Simulation summary

[r2SCAN] Ni2IrZn3 (#164): Ni-3d N(EF) per eV per Ni atom = 0.26, Ir-5d N(EF) per eV per Ir atom = 0.25, Zn-3d N(EF) per eV per Zn atom = 0.010
[r2SCAN] Ir2B (#194): Ir-5d N(EF) per eV per Ir atom = 0.80, B-2p N(EF) per eV per B atom = 0.10
[r2SCAN] Mg8Ga2Sn (#12): Ga-4s N(EF) per eV per Ga atom = 0.037, Ga-4p N(EF) per eV per Ga atom = 0.26, Sn-5s N(EF) per eV per Sn atom = 0.027, Sn-5p N(EF) per eV per Sn atom = 0.18
[r2SCAN+U] Ag4FeF8 (#12): Ag-4d N(EF) per eV per Ag atom = 0.44, Fe-3d N(EF) per eV per Fe atom = 0.004, F-2p N(EF) per eV per F atom = 0.10